a free-standing (10-10) film of 7 cation layers cut from wurtzite (P63mc) GaN, bare
functional: r2SCAN+rVV10
remark: not checked against measurements
⟨dM–N⟩ for surface μ_3-N: 1.86 Å
mean QTAIM charge of surface N with 3 nearest-neighbour cations: -1.54 e
⟨dM–N⟩ for surface μ_4-N: 1.94 Å
mean QTAIM charge of surface N with 4 nearest-neighbour cations: -1.59 e